First-principles data

Q: What does PBEsol+SOC give for CoPd₄Zn (P4/mmm, no. 123) (external pressure of 3 GPa)?
A: The density of states within about 0.2 eV of the Fermi level is 0.776 states/eV per atom, the largest spin moment on one atom is 2.012 μB and the largest orbital moment on one atom, in size is 0.101 μB.

Q: What does WC give for Ti₄N₂O₅ (I4cm, no. 108)?
A: The calculated smallest direct gap is 1.456 eV.

Task: estimate the WC result for NaAlS₂ (R-3m, no. 166) (keeping the AgAlS₂ lattice).
Answer: calculated smallest direct gap 1.769 eV

Task: estimate the PBEsol result for UIr2Si2 (P4/nmm) (remark: not the ground state).
Answer: density of states within about 0.2 eV of the Fermi level 1.524 states/eV per atom, spin polarisation near the Fermi level 70.22 % and largest spin moment on one atom 1.126 μB
In experiments on it, the ordered moment is 0.1 μB (CaBe2Ge2 type, for U, neutron diffraction).

Q: What does HSE03 give for MgZrPd2 (P4/mmm)?
A: The lowest optical phonon at the zone centre (negative if imaginary) is 88.94 cm⁻¹.

Q: What does PBEsol give for Nb₅Pt₃ (P-4m2, no. 115)?
A: The formation energy is -0.5 eV per atom.

Task: estimate the HSE06+D3(BJ) result for Pb4H6Cl10Si4 (P-1) (-3.6% uniaxial strain along [100], other dimensions held) (remark: doubtful).
Answer: hole mass (harmonic mean over directions) 4.767 m_e

Q: What does PBEsol give for Ca₃PSb (Pmmn, no. 59)?
A: The bulk modulus is 44 GPa.

Task: estimate the HISS+SOC result for Hf2WAl2Ga (C2/m) (+6.75% shear strain between [001] and [010]).
Answer: calculated band gap 0.0 eV

Q: What does HSE06 give for Sr₃Bi₂O₈ (R-3m, no. 166) (keeping the Sr₃V₂O₈ lattice)?
A: The calculated smallest direct gap is 3.003 eV.

Q: What does PET-OMAD-S (machine-learned potential) give for CdZrN₂ (I4₁/amd, no. 141) ([001] axis strained uniaxially by +0.5%)?
A: The volume is 13 Å³ per atom.

Q: What does vdW-DF-cx give for Co₄Cu₃ (I4/mmm, no. 139)?
A: The magnetic moment is 0.9 μB per atom.